Compound & Symmetry & Case & Method & Result \\
\hline
RbI & - & 2D sheet & PBEsol & electron affinity 1.65 eV \\
Ga3As2Sb & P3m1, #156 & - & rSCAN & volume 24.8 Å³/atom \\